Crystal, Symmetry, Case, Functional, Dilatation normal to the fault plane [Å], "Fault-induced potential step ΔV (electron potential energy), crossing towards the cation face [eV]"
gallium(III) phosphide, F-43m, "ISF lying in the (111) plane, under 2% compressive biaxial strain in the plane", r²SCAN, 0.024, -0.018